First-principles data

With r2SCAN+rVV10, we obtain for the reaction O-H* + Al(iBu)3 → O-Al(iBu)2* + isobutane (first ligand exchange) on hydroxylated α-Al2O3(0001), with 15.3 bridging OH per nm² (1.37 nm² cell) (remark: not checked against measurements) an energy of adsorption of the unreacted species (exothermic taken as negative) of -1.85 eV, an E(separated products) − E(separated reactants) of -2.87 eV, a ΔE from infinitely separated reactants to infinitely separated products for the best of the sites tested of -3.03 eV, an energy of the adsorbed products relative to the separated reactants, prior to desorption of -3.34 eV and a volatile by-product desorption energy of 0.47 eV.

With HSE06-D3(BJ)//r2SCAN+rVV10, we obtain for the reaction O-H* + Co(EtCp)2 → O-Co(EtCp)* + EtCpH (first ligand exchange) on α-cristobalite SiO2(101) with 4.9 single silanols per nm² (1.63 nm² cell) (remark: not checked against measurements) a precursor-state adsorption energy before reaction (negative = bound) of -0.96 eV and a ΔE_rxn from the separated reactants to the adsorbed products, prior to desorption of -0.19 eV.

With rev-vdW-DF2//r2SCAN+rVV10, we obtain for the ligand transfer Cl* + Ga(CH3)3 → CH3* + GaCl(CH3)2, which hands CH3 to a top Ni atom (originally bonded to 5 Cl) on (10-14) NiCl2 surface (1.44 nm² surface cell) (remark: not checked against measurements) an adsorption energy of the unreacted molecule (negative = exothermic) of -0.67 eV and an overall reaction energy for the lowest-energy surface structure found, separated reactants to separated products of 0.52 eV.

Calculations on the reaction O-H* + Sn(iPr)(NMe2)3 → O-Sn(iPr)(NMe2)2* + HNMe2 (first ligand exchange) on hydroxylated rutile SnO2(110) at terminal and bridging OH coverages of 4.7 and 4.7 per nm² (1.29 nm² surface cell) with RPBE//r2SCAN+rVV10 (remark: not checked against measurements; sensitive to the slab's thickness) yield a precursor-state adsorption energy before reaction (negative = bound) of 0.58 eV and an E_rxn at the most stable site found (separated products vs. separated reactants) of -0.11 eV.

With r2SCAN+rVV10, we obtain for the reaction O-H* + AlEt3 → O-AlEt2* + C2H6 (first ligand exchange) on hydroxylated hexagonal La2O3(0001), with 10.0 OH per nm² (1.20 nm² cell) (remark: not checked against measurements) a precursor-state adsorption energy before reaction (negative = bound) of -2.46 eV, an energy of reaction between isolated reactants and isolated products of -3.46 eV, an E_rxn at the most stable site found (separated products vs. separated reactants) of -3.55 eV, a ΔE_rxn from the separated reactants to the adsorbed products, prior to desorption of -3.80 eV and an energy of desorption of the gaseous product of 0.34 eV.

Calculations on the reaction Ti(OiPr)4 → Ti(OiPr)3* + OiPr* (dissociative adsorption) on clean ZnO(10-10) (wurtzite) (1.34 nm² surface cell) with rev-vdW-DF2//r2SCAN+rVV10 (remark: not checked against measurements) yield a precursor-state adsorption energy before reaction (negative = bound) of -3.05 eV, a ΔE_rxn from the separated reactants to the product of -2.28 eV and an energy change from the separated reactants to the product, at the best site located of -2.96 eV.

With RPBE//r2SCAN+rVV10, we obtain for the reaction O-H* + ZrCp(NMe2)3 → O-Zr(C5H5)(NMe2)2* + HNMe2 (first ligand exchange) on a-InGaZnO4 (6.9 OH/nm²) (1.16 nm² supercell) (remark: not checked against measurements; one patch of a glass that a learned potential made) an energy of adsorption of the unreacted species (exothermic taken as negative) of 0.29 eV, an E(separated products) − E(separated reactants) of -0.12 eV, a ΔE from infinitely separated reactants to infinitely separated products for the best of the sites tested of -0.85 eV, an energy of the adsorbed products relative to the separated reactants, prior to desorption of 0.13 eV and a volatile by-product desorption energy of -0.25 eV.

Calculations on the reaction O2 → O* + O* (dissociative adsorption) on bare Cu(111) (0.88 nm² cell) with RPBE//r2SCAN+rVV10 (remark: not checked against measurements) yield a precursor-state adsorption energy before reaction (negative = bound) of -0.08 eV, a ΔE_rxn from the separated reactants to the product of -2.01 eV and an energy change from the separated reactants to the product, at the best site located of -2.39 eV.

With r2SCAN+rVV10, we obtain for the etch step NF3(g) → F (on 1 Si) + NF2 (on 1 Si) (NF3 breaking its N-F bond) on bare Si(111), with adatoms and rest atoms (2×2) (1.54 nm² cell) (remark: not checked against measurements) an adsorption energy of the unreacted molecule (negative = exothermic) of -0.22 eV and a ΔE from the separated reactants to the product of -5.01 eV.

Calculations on the ligand transfer F* + HBr → Br* + HF, which hands Br to a top Hf atom (originally bonded to 5 F and 3 O) on fluorinated monoclinic HfO2(-111) surface at a F coverage of 18.3 nm⁻² (1.31 nm² surface cell) with ωB97M-V//r2SCAN+rVV10 (remark: not checked against measurements; the starting site has a lower form; the surface is metastable, as it has a lower form) yield an adsorption energy of the unreacted molecule (negative = exothermic) of -0.39 eV and an overall reaction energy for the lowest-energy surface structure found, separated reactants to separated products of 0.42 eV.

With r2SCAN+rVV10, we obtain for the etch step (*Ge)(*GeH)GeF2 + H2O(g) → (*Ge)GeF2(OH) + *GeH2 (H2O breaking the Ge-Ge chain bond; once the site has reacted with 1 HF) on H-covered Ge(110) with one adatom bound to each topmost Ge (1.36 nm² surface cell) (remark: not checked against measurements) an adsorption energy of the pre-reaction complex (negative if exothermic) of -0.33 eV and a reaction energy ΔE_r (product relative to isolated reactants) of 0.31 eV.

Calculations on the reaction O-H* + Ti(NMe2)4 → O-Ti(NMe2)3* + HNMe2 (first ligand exchange) on hydroxylated ZrO2(-111) (monoclinic) with 2.3 terminal OH, 2.3 bridging OH and 2.3 H2O per square nanometre (1.33 nm² surface cell) with r2SCAN+rVV10 (remark: not checked against measurements) yield a precursor-state adsorption energy before reaction (negative = bound) of -1.02 eV, an energy of reaction between isolated reactants and isolated products of -1.27 eV, an E_rxn at the most stable site found (separated products vs. separated reactants) of -2.22 eV, a ΔE_rxn from the separated reactants to the adsorbed products, prior to desorption of -1.41 eV and an energy of desorption of the gaseous product of 0.14 eV.